Calculated properties

We ran MACE-MPA-0 (machine-learned potential) on Al2Cu2S2TeSe in Cm and found that its ΔE_f is -0.50 eV atom⁻¹.
We ran AM05+SOC on FeSi-type MnSi ((001)-plane biaxial strain: +2.25%) and found that its DOS within ~0.2 eV of E_F is 0.809 states/eV per atom, its maximum atom-resolved spin moment is 1.060 μ_B and its maximum absolute m_orb over all atomic sites is 0.026 μ_B. When unstrained MnSi (B20, P213) is measured, the ordered moment is 0.4 μB (for Mn, approximate, low-temperature helical phase).
When YS₂ in C2/m is calculated with PET-OMat-S (machine-learned potential), the V/N is 23.1 A^3/atom.
When HfWMo₂Te₈ in C2 is calculated with r2SCAN+rVV10 (remark: doubtful: the cell and its end members may not have kept one structure), the ΔE_mix vs. Cmm2 WMoTe₄ and Cmm2 HfMoTe₄ is 25.36 meV per atom.
We ran revPBE0 on Hf₂Pt₂TlSb in I-42d and found that its calculated smallest direct gap is 1.697 eV.
When Zn₇S₃SeTe₃ in R3m is calculated with r²SCAN, the reciprocal of the direction-averaged inverse hole effective mass is 0.311 mₑ.
When Rb₂CrH₅ in P4/mmm is calculated with r2SCAN+rVV10 (remark: not the ground state), the maximum atom-resolved spin moment is 2.350 μ_B.
We ran HSE06 on Ac₄AsPH₄Br₂ in C2/m and found that its calculated band gap E_g is 2.22 eV.